DFT results

compound & system & method & remark & result \\
\hline
O vacancy in amorphous Ga–Zn–O with a cation ratio Ga:Zn of 5:1 & 174-atom supercell, sample 4 & HSE06 (relaxed in HSE06) + transition-state theory with r2SCAN prefactors & a learned potential made the glass; not checked against measurements; corrected for the glass's own relaxation & base-10 logarithm of the defect diffusivity in cm²/s at 100 °C in the +2 charge state -23.6; base-10 logarithm of the defect diffusivity in cm²/s at 200 °C in the +2 charge state -19.0; base-10 logarithm of the defect diffusivity in cm²/s at 300 °C in the +2 charge state -16.0; base-10 logarithm of the defect diffusivity in cm²/s at 400 °C in the +2 charge state -13.9 \\
K substituting for Au at the Σ7 (321)[-111] symmetric tilt grain boundary in fcc Au & one K atom per 0.32 nm² of boundary, pulled along its normal at 0 K with the lateral lattice held, 44-site bicrystal 5.1 Å across at its narrowest with boundaries 12 Å apart, strain counted from the clean bicrystal's length, tension positive & RPBE & - & normal stress under 0% tensile strain -4.0 GPa; normal stress under 3% tensile strain -1.0 GPa; normal stress under 6% tensile strain -1.0 GPa; normal stress under 9% tensile strain -1.6 GPa; normal stress under 12% tensile strain -0.3 GPa; normal stress under 15% tensile strain 1.6 GPa \\
a Si vacancy near the interface of Si2N2O on Si(001) & 0.9 Å into the Si from interface 2, at a site bonded to 1 N + 1 O + 2 Si & TASK & one site in one model; one charge is only metastable; a broken-symmetry spin state; the same calculation in HSE06 missed its lab check & thermodynamic transition level ε(+1/0) relative to the Si valence band maximum -0.19 eV \\
subsurface interstitial N under the Mo(100) surface & 1.3 N atoms/nm², most stable site up to 2.15 Å deep & r2SCAN+rVV10 on rescaled rev-vdW-DF2 geometries & the same calculation in rev-vdW-DF2 missed its lab check on pure metals; run without spin, though it may be magnetic & energy of absorption per N atom from NH$_{3}$ gas with release of 3/2 H$_{2}$ gas (negative if exothermic) 0.62 eV \\
oxygen interstitial close to the amorphous HfO$_{2}$/amorphous Al$_{2}$O$_{3}$ interface & 0.9 Å into the amorphous HfO2 from interface 1, bonded to 1 Hf + 1 O at charge +2, bonded to 2 Al + 1 Hf at charge -2, Fermi level at the VBM of amorphous HfO2, against O2 molecules & r²SCAN & one site in one model; includes a wider rearrangement of the stack; not checked against measurements & defect formation energy in charge state +2 -0.23 eV \\
amorphous SiO$_{2}$ surface model (OH coverage = 4.1 nm⁻²) & band of the Si-O stretch of OH bonded to Si (the lower in wavenumber of 2 such; one mode per cell) at the reacting site after the step O-H* + Hf(NEtMe)4 → O-Hf(NEtMe)3* + HNEtMe, simulation cell of 1.5 nm² & rev-vdW-DF2 & not checked against measurements; one small patch, and a learned potential made the glass; the product may have lower forms & IR intensity per cell with the field normal to the surface 4.7 km/mol \\
hydroxylated α-Al$_{2}$O$_{3}$(0001) slab carrying 15.3 bridging OH groups per square nanometre & reaction O-H* + (O)2Ti(OiPr)2* → (O)3Ti(OiPr)* + iPrOH (later ligand exchange; following O-H* + Ti(OiPr)4 → O-Ti(OiPr)3* + iPrOH and then O-H* + O-Ti(OiPr)3* → (O)2Ti(OiPr)2* + iPrOH; the grafted Ti is bonded to two O and one OH of the surface), simulation cell of area 1.37 nm² & transition-state theory on RPBE//r2SCAN+rVV10 & r2SCAN+rVV10 missed its lab check on barriers; the products lie above the transition state & log10 of the forward rate constant in s⁻¹ from the reactant state at 100 °C 8.4; log10 of the forward rate constant in s⁻¹ from the reactant state at 200 °C 9.3; log10 of the forward rate constant in s⁻¹ from the reactant state at 300 °C 9.9; log10 of the forward rate constant in s⁻¹ from the reactant state at 400 °C 10.4 \\
Hf$_{0.5}$Zr$_{0.5}$O$_{2}$ (polar orthorhombic Pca2₁) doped with Er on 6.25% of the cation sublattice and charge-balanced by vacancies on 1.56% of O sites & film orientation (111), biaxial strain 0%, one Hf$_{15}$Zr$_{15}$Er$_{2}$O$_{63}$ SQS, switching path: uniform, via tetragonal & PBEsol & the same calculation in r2SCAN+rVV10 missed its lab check; real films switch at far lower fields & ideal coercive field from the steepest point of the switching energy profile, forward 10.3 MV/cm; intrinsic coercive field from the maximum slope of the switching path, backward 8.9 MV/cm \\
oxygen interstitial close to the amorphous HfO$_{2}$/amorphous InGa$_{3}$Zn$_{2}$O$_{8}$ interface & 1.0 Å into the amorphous InGa3Zn2O8 from interface 2, bonded to 1 Hf + 1 In + 2 O at charge +2, bonded to 2 Hf + 1 In at charge -2, Fermi level at the VBM of amorphous InGa3Zn2O8, against O2 molecules & r²SCAN & one site in one model; the defect moves or rebonds away from this site; not checked against measurements & defect formation energy in charge state -1 2.06 eV \\
the reaction Rh(C2H4)2(Cp)* → Rh(C2H4)2* + (Cp)* on Rh(111) precovered with 1.9 (Cp) per nm² & 1.57 nm² cell & rev-vdW-DF2 & this method missed its lab check on clean surfaces' barriers; the clean surface's value is doubtful; only an estimate, as no saddle converged & TS energy shift, covered minus clean surface, gas-referenced 0.69 eV \\
In-Ga-Zn oxide (amorphous, 5:1:6 metal atomic ratio) & O atom (bonded to 1 In and 2 Zn at 1.92 to 2.11 Å), defect-free, melt-quenched sample 6 & HSE06 on r2SCAN geometries & such values missed their lab check; a learned potential made the glass & ¹⁷O quadrupole coupling constant (C_Q) 4.65 MHz \\
product complex of the gas-phase abstraction Ir(Me-amd)(CO)2 + O → Ir(CH3NC(CH2)NCH3)(CO)2 + OH & triplet; Me-amd: N,N'-dimethylacetamidinate & ωB97M-V//ωB97X-D3(BJ) & not checked against measurements & H(298 K) − ΣH(free reactants, 298 K) -139.4 kJ mol⁻¹ \\